Computed values

| formula | symmetry | theory | surface energy [J/m2] |
|---|---|---|---|
| monoclinic B₃O₂F₅ (1 0 3̄) surface | P2₁ | r2SCAN meta-GGA | 0.1 |